Mg₂SrN₂ [No. 164], uniaxial strain ε = +0.8% along [11-20] / GGA-PBEsol / volume 14 Å³ per atom